Computed values

We ran r²SCAN+rVV10 on rev-vdW-DF2 geometries on an ordered monolayer of the carboxylic acid C13H23F3O2 (R-COOH → RCOO* + H*, R = 12,12,12-trifluorododecyl, H* on a surface anion) on ZrO2(-111) (monoclinic, clean surface) (packing density 2.25 molecules/nm², 1 per supercell) (remark: not checked against measurements) and found that its monolayer formation energy per molecule from the uncoated substrate and the vapor (negative values favorable) is -3.53 eV.
We ran r²SCAN+rVV10 on rev-vdW-DF2 geometries on an ordered monolayer of the thiol C11H24OS (R-SH → RS* + ½ H2, R = 11-hydroxyundecyl) on bare (111)-oriented nickel surface (packing density 5.5 molecules/nm², 2 per supercell) (remark: not checked against measurements) and found that its monolayer formation energy per molecule from the uncoated substrate and the vapor (negative values favorable) is -2.78 eV and its work function of the unfunctionalized surface is 5.02 eV.